First-principles data

rev-vdW-DF2 gives the band of the O-H stretch of OH bonded to Si (one mode per cell) at the reacting site after the step Al-O-H* + HfCl4 → Al-O-HfCl3* + HCl (earlier: AlMe3 monomer binds at O-H and loses Me as CH4, then H2O replaces the grafted group's Me with OH, releasing CH4 (twice)) on α-cristobalite SiO2(101) with 4.9 single silanols per nm² (1.6 nm² cell) (remark: such values missed their lab check in r2SCAN+rVV10; the product may have lower forms) a harmonic wavenumber of 3683 cm-1.

HSE06-D3(BJ) gives the band of the O-Si stretch of Si bonded to three C and O (one mode per cell) at the reacting site after the step SiMe3(NMe2) → SiMe3* + NMe2* on bare MgO(100) surface (1.4 nm² surface cell) (remark: such values missed their lab check in r2SCAN+rVV10; the product may have lower forms) a harmonic wavenumber of 756 cm-1.

RPBE at r2SCAN's lattice gives the N-In pair (N_O–In_Zn) in wurtzite zinc monoxide (charge 0, C3v symmetry, local vibrational mode: the 2nd highest of 2, 2-fold degenerate) (remark: its lab check passed, but had no case like this) a harmonic wavenumber of 619 cm-1.

r2SCAN+rVV10 gives the band of the C-H stretch of CH3 bonded to N (the highest in wavenumber of 4 such; one mode per cell) at the reacting site after the step Hf(NMe2)4 → Hf(NMe2)3* + NMe2* on Ru(0001), with a quarter layer of O in hcp hollows (2×2) (1.0 nm² cell) (remark: such values missed their lab check in r2SCAN+rVV10; the product may have lower forms) a harmonic wavenumber of 3094 cm-1, an anharmonic wavenumber (Morse estimate) of 2967 cm-1 and a harmonic wavenumber with D in place of H of 2285 cm-1.

r2SCAN+rVV10 predicts that a loss peak (mostly the O-H stretch of OH bonded to two Zn) in the infrared difference spectrum (after less before, reacting groups only, field normal to the surface, 20 cm-1 line width) of the step O-H* + Si(OEt)4 → O-Si(OEt)3* + EtOH on amorphous InGaZnO4 with 6.9 OH per nm² (1.2 nm² cell) (remark: such values missed their lab check in r2SCAN+rVV10; one small patch, and a learned potential made the glass; the product may have lower forms) has a harmonic wavenumber of 3809 cm-1.

r2SCAN+rVV10 predicts that a gain peak (mostly the umbrella of CH3 bonded to Si) in the infrared difference spectrum (after less before, reacting groups only, field normal to the surface, 20 cm-1 line width) of the step SiMe3(NMe2) → SiMe3* + NMe2* on bare W(110) surface (1.1 nm² surface cell) (remark: such values missed their lab check in r2SCAN+rVV10; the product may have lower forms) has a harmonic wavenumber of 1229 cm-1.

DFT (PBEsol) gives the band of the antisymmetric W-F stretch of F bonded to Mo and W (2 modes per cell) at the reacting site after the step WF6 → WF5* + F* on bare Mo(110) surface (1.1 nm² surface cell) (remark: such values missed their lab check in r2SCAN+rVV10; the product may have lower forms) a harmonic wavenumber (intensity-weighted mean) of 499 cm-1.

RPBE at r2SCAN's lattice predicts that the Zr-Al pair (Zr_La–Al_La) in hexagonal lanthanum sesquioxide (charge +1, C1 but nearly Cs symmetry, local vibrational mode: the highest of 4 found about its light atoms) (remark: its lab check passed, but had no case like this) has a harmonic wavenumber of 687 cm-1.

r2SCAN+rVV10 gives a gain peak (mostly the O-H stretch of hydrogen-bonded OH bonded to two Hf; the 2nd highest in wavenumber of 3 such) in the infrared difference spectrum (after less before, reacting groups only, field normal to the surface, 20 cm-1 line width) of the step O-H* + TiCl4 → O-TiCl3* + HCl on OH-covered monoclinic HfO₂(-111) (2.3 terminal OH nm⁻², 2.3 bridging OH nm⁻²) (1.3 nm² surface cell) (remark: such values missed their lab check in r2SCAN+rVV10; the product may have lower forms) a harmonic wavenumber of 3253 cm-1.

DFT (PBEsol) predicts that the band of the rock of CH3 bonded to Si (2 modes per cell) at the reacting site after the step SiH3CH3(g) → SiH3* + CH3* (at two bonded surface atoms (bare Si and bare Si)) on Si(110) covered with hydrogen except at the reacting site (1.3 nm² surface cell) (remark: the product may have lower forms) has a harmonic wavenumber (intensity-weighted mean) of 746 cm-1.

r2SCAN meta-GGA gives the H-Ta pair (Hᵢ–Ta_Mo) in 2H-moly disulfide (2H polytype, at the measured lattice, charge 0, C2v symmetry, local vibrational mode: the 2nd highest of 4) a harmonic wavenumber of 1531 cm-1 and a harmonic wavenumber (D in place of the defect's H) of 1087 cm-1.

r2SCAN+rVV10 predicts that the band of the bend of NH bonded to three Al (mixed with the bend of OH bonded to Al and Mo; the 2nd highest in wavenumber of 3 such; 2 modes per cell) at the reacting site after the step O-H* + MoO2Cl2 → O-MoO2Cl* + HCl on (10-10) face of AlN whose topmost Al atoms each carry one OH and whose topmost N atoms each carry one H (0.9 nm² surface cell) (remark: the product may have lower forms) has a harmonic wavenumber (intensity-weighted mean) of 955 cm-1.

DFT (PBEsol) gives the band of the symmetric C-H stretch of CH2 bonded to C and Si (mixed with the symmetric C-H stretch of CH3 bonded to O; one mode per cell) at the reacting site after the step N-H* + Si(nPr)(OMe)3 → N-Si(nPr)(OMe)2* + MeOH on β-Si3N4(0001) with 6.0 NH2 and 6.0 NH per nm² (1.5 nm² cell) (remark: such values missed their lab check in r2SCAN+rVV10; the product may have lower forms) a harmonic wavenumber of 2919 cm-1.

HSE06 at r2SCAN's lattice gives the vacancy-P pair (v_Ga–P_N) in hexagonal gallium mononitride (charge -3, Cs symmetry, local vibrational mode: the 3rd highest of 3, in a phonon gap) (remark: its lab check passed, but had no case like this) a harmonic wavenumber of 399 cm-1.

r2SCAN+rVV10 predicts that the band of the symmetric Rh-Si stretch of SiH bonded to three Rh (one mode per cell) at the reacting site before the step SiH3* → SiH2* + H* (earlier: SiH4 dissociates at its bond to H) on bare Rh(111) (1.0 nm² cell) (remark: such values missed their lab check in r2SCAN+rVV10; two H had left the Si atom beforehand, which the equation doesn't show) has a harmonic wavenumber of 449 cm-1 and a harmonic wavenumber with D in place of H of 442 cm-1.

DFT (PBEsol) predicts that the band of the symmetric Ta-C stretch of CH bonded to two C and two Ta (mixed with the skeletal bend at CH bonded to two C and two Ta; the higher in wavenumber of 2 such; one mode per cell) at the reacting site after the step RuCp2 → Ru(C5H5)* + C5H5* on bare Ta(110) surface (1.2 nm² surface cell) (remark: such values missed their lab check in r2SCAN+rVV10; the product may have lower forms) has a harmonic wavenumber of 400 cm-1.